Computed values

SiBr3I* on Si-terminated HfSi(210) (cell axes b < c < a)
functional: rev-vdW-DF2
remark: an adsorbate has partly split; a pose with a barely broken bond is lower; some starts fell apart, so it may be short-lived
nearest surface Hf distance from adsorbate Br: 2.66 Å
shortest Si_ads–Si_surf distance: 2.82 Å
nearest surface Hf distance from adsorbate I: 2.83 Å
longest Br-Si bond length in the adsorbate: 2.81 Å
internal Si-I bond length of the adsorbate: 3.10 Å